DFT results

Pca2_1 ZrO₂ (011) slab in vacuum (8 cation layers), polar axis c, at -1.5% biaxial strain, with 1 × (OH⁻ added on the positive face and H⁺ added on the negative face) per 37 Å² cell by r²SCAN+rVV10 (remark: not checked against measurements) -> mean d(M–O_2c) at the P⁺ surface 1.98 angstrom, average net atomic charge (Bader) of oxygen with 2 cation neighbors at the polarization's positive face -1.26 e, mean d(M–O_3c) at the P⁺ surface 2.10 angstrom, average net atomic charge (Bader) of oxygen with 3 cation neighbors at the polarization's positive face -1.30 e, mean M–(μ_1-OH) distance on the P+ side 1.94 angstrom, mean Bader charge on OH bonded to 1 cation at the positive polar face -0.64 e
gas-phase reaction ZnH(tBu) → ZnH2 + Me2C=CH2 by transition-state theory on ωB97M(2)//PBE0-D3(BJ) (remark: not checked against measurements) -> log10 of the high-pressure-limit rate constant in s⁻¹ at 200 °C -7.6, log10 of the high-pressure-limit rate constant in s⁻¹ at 300 °C -3.9, log10 of the high-pressure-limit rate constant in s⁻¹ at 400 °C -1.2
gas-phase reaction Zr(OH) → Zr + OH by a collision-limit estimate on ωB97M-V//PBE0-D3(BJ) (remark: not checked against measurements; spin-orbit coupling is treated only roughly; a ground state's spin is unsure) -> log10 of an upper bound on the high-pressure rate constant in s⁻¹ at 200 °C -39.7, log10 of an upper bound on the high-pressure rate constant in s⁻¹ at 300 °C -30.1, log10 of an upper bound on the high-pressure rate constant in s⁻¹ at 400 °C -23.3
hydroxylated monoclinic HfO2(-111), with 2.3 terminal OH and 2.3 bridging OH per nm², band of the bend of OH bonded to two Hf (the lower in wavenumber of 2 such; one mode per cell) at the reacting site before the step O-H* + ZnEt2 → O-ZnEt* + C2H6, 1.3 nm² cell by DFT (PBEsol) (remark: such values missed their lab check in r2SCAN+rVV10) -> harmonic wavenumber 1022 cm⁻¹
wurtzite-phase Al₀.₆₇Sc₀.₃₃N (0001) layer between two grounded Rh-terminated RhAl (001) contacts, 8 cation planes thick, ordered alloy with zigzag chains of the rarer cation, CsCl-type RhAl strained to fit the film, abrupt single-domain model by LDA on r²SCAN+rVV10 geometries (remark: not checked against measurements; the electrode is strained by up to 5.3%) -> internal electric field along the film normal (positive along the polarization) -4.9 MV/cm
Mo (molybdenum) (Im3̄m, No. 229), random distribution of P on the Mo sublattice, 6.0 per 100 lattice sites by DFT (PBEsol) -> electronic density of states at the Fermi energy, N(EF) 0.61 states/(eV atom)
pseudomorphic iridium on a bare TaC (100) surface, 3 monolayers by r²SCAN+rVV10 -> WF 4.68 eV, shortest bond from the contact layer to a substrate C atom 1.99 angstrom, q_Bader per atom (first layer) -0.20 e, magnitude of the topmost atomic layer's Hirshfeld magnetic moment per atom (spin only) 0.00 μB, εd − EF (top layer) -2.19 eV
the gas-phase dissociative ionization e⁻ + OsO4 → OsO3 + O⁺ + 2 e⁻ by r²SCAN-D4//ωB97X-D3(BJ) (remark: not checked against measurements) -> 0 K thermochemical limit for the reaction 18.78 eV
gaseous HfCl2(NH3), name: amminedichlorohafnium by PBE0-D3(BJ)//ωB97X-D3(BJ) -> relative electronic energy of the triplet (singlet = 0) 0.17 eV
(100) face of silicon, 2×1 reconstructed and covered with one hydrogen per dimer atom, after 3.4 hydrogen atoms per square nanometer are swapped for chlorine, recoil ejection of SiCl from the surface, kick along the outward normal to the group SiCl as a whole, which has 3 Si-Si bonds to the surface and whose Si lies 1.96 Å below the highest atom, 1.18 nm² cell at 0 K by r2SCAN meta-GGA (remark: this method missed its lab check on differences between elements' cohesive energies) -> neutral SiCl removal energy at frozen geometry 6.29 eV
the reaction CH2CH* → CH2* + CH* on Si-terminated Mo5Si3(110) by rev-vdW-DF2 -> TS bond distance of the cleaving C–C bond 1.98 angstrom, imaginary frequency of the transition state (magnitude, rigid slab) 426 cm⁻¹, net QTAIM charge on the adsorbate in the transition state -1.70 e, zero-point energy contribution to the forward activation barrier -0.08 eV
aqueous cleavage of the Ge-O bond of Ge(OH)2F-OSiH3 (a cluster model of SiGe's oxide) by H2O2 (keeping its O-O bond), 3 further explicit waters, etchant at 1 mol/L, associative path by ωB97M-V/SMD//B3LYP-D4 (remark: this method missed its lab check) -> activation free energy at 25 °C (largest rise from the reactants or any earlier minimum) 51.8 kJ mol⁻¹, per-bond log10 TST rate (rate in s⁻¹) for 1 M etchant at T = 25 °C 3.7, log10 of the dilute-limit bimolecular TST rate constant per bond in M⁻¹ s⁻¹ at 25 °C 3.7
rutile titania (P4₂/mnm, No. 136), Hᵢ defect, charge 0, spin 1/2, about C1 symmetry, nucleus: Ti with 6 O at 1.91 to 2.00 Å, 3.5 Å from the atom with the most spin by DD-PBE0 on HSE06 geometries (remark: not checked against measurements; the sign means little, as η is near 1) -> nuclear quadrupole coupling constant CQ of ⁴⁷Ti -12.2 MHz
an isolated pair of neutral Li and Ti atoms, lowest electronic state found, relative to the separate atoms by scalar-relativistic r²SCAN (remark: not checked against measurements; r2SCAN's free Ti atom has a configuration that isn't the lowest in CCSD(T)) -> interatomic potential at 1.8 Å 0.810 eV, interatomic potential at 2 Å 0.064 eV, interatomic potential at 2.2 Å -0.384 eV
amorphous Al₂O₃ surface with an OH density of 7.2 nm⁻², reaction O-H* + InCp → O-In* + CpH (InCp = (cyclopentadienyl)indium), 1.11 nm² cell, gas at 10 Pa by transition-state theory on rev-vdW-DF2//r²SCAN+rVV10 (remark: this method missed its lab check on sticking probabilities; one patch of a glass that a learned potential made; the adsorbed molecule has a nearly broken bond; the slab has a lower form) -> Arrhenius activation energy referenced to the adsorbed state at 250 °C 0.71 eV, log10 of the rate constant from the adsorbed state in s⁻¹ at 250 °C 6.3
F on O's site in amorphous InGaZnO4 of low density (5.53 g/cm³), at an O site originally bonded to In at 2.13 Å, In at 2.16 Å, In at 2.22 Å, In at 2.34 Å, Fermi level at the conduction band minimum, against ½F2 and ½O2 by HSE06 (relaxed in HSE06) (remark: a learned potential made the glass; not checked against measurements; one site in one model; the ion has left its site, so it's more like an interstitial near a neutral vacancy; includes a lasting rearrangement of the glass) -> ΔEf (charge -1) -0.52 eV
4H-silicon carbide, Fe_Si defect, 4H polytype, charge +1, spin 3/2, on the hexagonal site of Si, about C3v symmetry by r²SCAN on HSE06 geometries (remark: the ground state is unsure) -> total net spin on carbon atoms -0.14 electrons, total net spin on iron atoms 2.91 electrons, total net spin on silicon atoms 0.23 electrons
decomposition of chemisorbed or physisorbed Ti(NH)I to surface-bound TiNI and H on N/Ti-terminated TiN(100) by rev-vdW-DF2 (remark: this method missed its lab check; the barrier may be too low, as DFT didn't follow the whole path; the top lies below the separated reactants or products) -> energy barrier for the surface reaction from the adsorbed initial state 0.91 eV
first intermediate in the aqueous cleavage of the Si-O bond of SiF3-OPO(OH)2 (a cluster model of phosphosilicate glass) by water, 3 further explicit waters, in pure water, associative path; at this point: adduct by ωB97M-V/SMD//B3LYP-D4 -> Si–O(leaving group) Wiberg bond index 0.65, IAO net charge q(Si) of the central atom 2.05 e, partial charge on the leaving oxygen from intrinsic atomic orbital analysis -0.98 e
conversion of adsorbed Al(CH₃)₂ and adsorbed TaI₅ into adsorbed Al(CH₃)₂I and adsorbed TaI₄ on Al-terminated Al₃Ta(110) by r²SCAN+rVV10//rev-vdW-DF2 (remark: this method puts whole depositions too far uphill) -> energy change of the surface reaction, each species adsorbed on its own -1.57 eV
Mo_Al at the Σ5 (210)[001] STGB in L1₂ Al₃Sc, substituting on the most open Al site, one solute atom per 1.12 nm² by r2SCAN meta-GGA (remark: not checked against measurements) -> energy change on moving the solute from a substitutional site in bulk Al₃Sc to the segregation site -0.55 eV
Sn on W's site beside a vacancy of S in free-standing monolayer 2H-WS2 by r²SCAN+rVV10 (remark: not checked against measurements) -> binding energy (positive = bound) for neutral pair from neutral constituents 1.25 eV
elementary step Co(CH₂CHCH₂)(CO)₃* → Co(CO)₃* + CH₂CHCH₂* on CoSi(100) with mixed Co/Si termination by r²SCAN+rVV10//rev-vdW-DF2 (remark: the same calculation in rev-vdW-DF2 missed its lab check; the slab's lower magnetic state isn't used) -> ETS − E(gas-phase reactant) -1.00 eV
a-Al₂O₃ on a-SiO₂, O vacancy (charge +2; 1.7 Å into the amorphous SiO2 from the interface; nearest its centre are O at 2.6 Å, O at 2.6 Å and Si at 2.8 Å) in a stack by PBEsol on HSE06 geometries (remark: atoms' shifts narrowly missed their lab check; one small model of the interface; atoms move off their sites; not converged with the cell's size) -> O 1s ΔBE due to the defect (initial state, single atom, r = 2.9 Å from the defect centre) 0.69 eV, Si 2p ΔBE due to the defect (initial state, single atom, r = 2.9 Å from the defect centre) 1.87 eV, defect-induced O 1s core-level binding energy shift (initial-state approximation, mean of 2 atoms at 3.0 Å from the defect centre) 1.48 eV, Si 2p ΔBE due to the defect (initial state, single atom, r = 3.3 Å from the defect centre) 0.74 eV, O 1s ΔBE due to the defect (initial state, single atom, r = 3.4 Å from the defect centre) 0.54 eV, Si 2p ΔBE due to the defect (initial state, single atom, r = 3.5 Å from the defect centre) 1.07 eV
TaSi2 (P6222), randomly placed Ta vacancies, 12.2 per 100 lattice sites, or 37% of the Ta sites by LDA on PBEsol geometries -> electronic density of states at the Fermi energy, N(EF) 0.35 states/(eV atom)
rutile germanium oxide (P4₂/mnm, No. 136), V_Ge–V_O pair, charge -1, spin 1/2, about Cs symmetry, nucleus: Ge with 6 O at 1.78 to 1.95 Å, 3.34 Å from the atom with the most spin, mean of 2 alike by r²SCAN on HSE06 geometries -> ⁷³Ge NQCC (eQV_zz/h) 40.8 MHz, spin-up minus spin-down electron count in the atom's Voronoi cell -0.001 electrons
Si atom occupying an W site in amorphous W₂N, mean over sites by r2SCAN meta-GGA (remark: not checked against measurements; a learned potential made the glass; some hops differ from the host atom's; sites were chosen for an easy hop of the host's atom) -> vacancy binding energy, Eb, with a neighbouring W vacancy (positive if attractive) -0.04 eV
trisilylamine adsorbed on bare InP(110), coverage 0.68 per nm², intact by r²SCAN+rVV10 (remark: this method missed its lab check) -> adsorption energy, negative when adsorption is favourable -0.80 eV
reaction 5/2 RuSi(s) + Ru(CO)5(g) → 5/2 SiO2(s) + 7/2 Ru(s) + 5 C(s) by optB88-vdW//rev-vdW-DF2 (remark: this method missed its lab check, putting depositions too far uphill) -> electronic reaction energy ΔEr -12.93 eV, thermodynamic driving force as ΔG of reaction at 200 °C, each gas at 1 bar -10.88 eV, thermodynamic driving force as ΔG of reaction at 300 °C, each gas at 1 bar -10.49 eV, thermodynamic driving force as ΔG of reaction at 400 °C, each gas at 1 bar -10.10 eV
neutral N atom interacting with a neutral Nb atom in vacuum, lowest electronic state found, spin-unrestricted by scalar-relativistic Hartree-Fock (remark: unlike r2SCAN's) -> N↑ − N↓ at 0.7 Å separation 4, N↑ − N↓ at 0.8 Å separation 4, N↑ − N↓ at 0.9 Å separation 2, N↑ − N↓ at 1 Å separation 2
gas-phase dissociative ionization e⁻ + GeH3Me → GeH3 + CH3⁺ + 2 e⁻ by PBE0-D3(BJ)//ωB97X-D3(BJ) (remark: not checked against measurements) -> 0 K thermochemical limit for the reaction 13.23 eV
Ti2GaC MAX phase (P63/mmc), r2SCAN structure by r²SCAN with spin–orbit coupling + Boltzmann transport with a constant relaxation time (remark: the same calculation in r2SCAN missed its lab check on Hall coefficients for a constant mean free path; the mean Hall coefficient's sign depends on the scattering that is assumed; so anisotropic that a polycrystal's value can lie far from the mean) -> ordinary Hall effect (OHE) coefficient in a weak a-axis magnetic field at 295 K (negative for electrons) -3.45 ×10⁻¹⁰ m³/C, RH (ordinary, B → 0, B ∥ c, T = 295 K, negative if electron-like) 0.816 ×10⁻¹⁰ m³/C, direction-averaged ordinary low-field Hall coefficient RH at 295 K (negative for electrons) -2.03 ×10⁻¹⁰ m³/C